Calculated properties

Within r2SCAN on HSE06 geometries, the Sn_Ga-H_i complex in wurtzite gallium(III) nitride [P6_3mc] (charge +1, spin 1/2, about Cs symmetry, nucleus: Ga with 4 N at 1.93 to 1.95 Å, 3.27 Å from the atom with the most spin, mean of 2 alike) (remark: this charge is never the stable one; the isotropic part lacks core polarization; in a test radical the isotropic part was over 25% off the all-electron value) is found to have a ⁶⁹Ga isotropic hyperfine coupling of 34.9 MHz and an axial hyperfine coupling constant b of ⁶⁹Ga (with A∥ = a + 2b) of 3.19 MHz.